{"formula": "Zr7Co4As8", "sg": "F-43m", "xc": "r2SCAN meta-GGA", "G [GPa]": 66, "Young's modulus E [GPa]": 167}
{"formula": "Ca7CdO8", "sg": "P4/mmm", "xc": "r2SCAN meta-GGA", "G [GPa]": 79, "Young's modulus E [GPa]": 193}
{"formula": "Sn2SeS", "sg": "P2_1/m", "xc": "r²SCAN+rVV10", "enthalpy of formation [eV per atom]": -0.50}
{"formula": "Mn3Fe2Ge3", "sg": "P63/mcm", "xc": "r2SCAN meta-GGA", "G [GPa]": 49, "Young's modulus E [GPa]": 128}
{"formula": "BaLaZr3Ru2SnSe", "sg": "P4/nmm", "xc": "r2SCAN meta-GGA", "volume [A^3/atom]": 25.6}
{"formula": "K7La5H2O10", "sg": "C2/m", "xc": "HSEsol", "calculated smallest valence-to-conduction band separation at the same k-point [eV]": 3.93, "calculated fundamental gap including spin–orbit effects [eV]": 3.92, "ρ [g cm⁻³]": 4.26, "formation energy with respect to competing phases [meV atom⁻¹]": 38}
{"formula": "HgFe16Ge7O32", "sg": "Cm", "xc": "r²SCAN+U", "remark": "the magnetic order is undecided", "maximum atomic magnetic moment μ_max [μB]": 3.86, "saturation magnetisation μ_0M_s [T]": 0.00, "ferromagnetic stabilization energy relative to the lowest competing magnetic order [meV per magnetic atom]": -11}
{"formula": "NaHoGe2Te4", "sg": "P2_1/m", "xc": "HSE06 hybrid DFT", "remark": "4f levels left out", "calculated smallest valence-to-conduction band separation at the same k-point [eV]": 1.22, "calculated fundamental gap including spin–orbit effects [eV]": 1.17}
{"formula": "SrSmInSeS3", "sg": "Pnma", "xc": "the study of doping limits (r²SCAN+rVV10, against HSE06's band edges)", "EC − EF at the n-type doping limit [eV]": 0.79, "lowest Fermi level attainable by p-type doping, referenced to the VBM [eV]": 1.07, "lower of the two doping limits, each measured into the gap from its band edge [eV]": 0.79}
{"formula": "In2SnTe", "sg": "I-42d", "xc": "HSE06 hybrid DFT", "calculated smallest valence-to-conduction band separation at the same k-point [eV]": 0.34}
{"formula": "Rb2UO4", "sg": "I4/mmm", "xc": "r2SCAN meta-GGA", "ρ [g cm⁻³]": 5.92, "formation energy with respect to competing phases [meV atom⁻¹]": -90, "E_coh [eV per atom]": 5.46}
{"formula": "Ti2TcAl(110)", "sg": "Cmcm", "xc": "r2SCAN meta-GGA", "work function Φ [eV]": 4.13}